Calculated properties

According to GFN1-xTB (tight binding), elemental silicon-II (+1% biaxial strain parallel to (001)) has a lowest zone-center optical phonon frequency (negative if imaginary) of 127.3 1/cm. According to PET-OMat-S (machine-learned potential), TaRuCoPt (P4mm) has a lowest zone-center optical phonon frequency (negative if imaginary) of 107.1 1/cm. At the DFT (LDA) level, AlGaN₂ (No. 156) shows a lowest zone-center optical phonon frequency (negative if imaginary) of 184.6 1/cm. At the PET-OMat-S (machine-learned potential) level, a 2D form of MoSTe shows a lowest zone-center optical phonon frequency (negative if imaginary) of 157.2 1/cm.